Q: What does HSE06 hybrid DFT give for Ca2RuZn6 (P-3m1)?
A: The DOS within ~0.2 eV of EF is 0.338 states/eV per atom.

Task: estimate the PBEsol+DMFT result for BaSrLaRuO6 (R3) (+3% [11-20] uniaxial strain) (remark: not the ground state).
Answer: largest long-lived d-shell local moment in the paramagnetic state 2.401 μ_B and maximum equal-time d-shell moment 2.710 μ_B

Task: estimate the DFT-LDA result for Ca4PBiBr2 (P2/m).
Answer: mean atomic volume 27.6 Å3/atom

Task: estimate the MS2 result for AlZrSiN (P63mc) (remark: doubtful: it includes the strain energy of another functional's geometry).
Answer: formation energy from the elements -0.28 eV per atom